Calculated properties

- LaPdCuZn in R3m: MS2 density of states within about 0.2 eV of the Fermi energy 0.616 states/eV per atom, average vF 4.921 10⁵ m/s